First-principles data

| Formula | Case | Functional | Result |
|---|---|---|---|
| ordered W$_{0.5}$Mo$_{0.5}$ | (100) surface slab, about 8 Å thick, with ruthenium in place of the outermost molybdenum | rev-vdW-DF2 | density of states within about 0.2 eV of the Fermi level 0.994 states/eV per atom |
| Ni$_{5}$Ge | (100) surface slab, ~11 Å thick | LDA | density of states within about 0.2 eV of the Fermi level 1.565 states/eV per atom; spin polarisation near the Fermi level -22.61 %; largest spin moment on one atom 0.166 μB |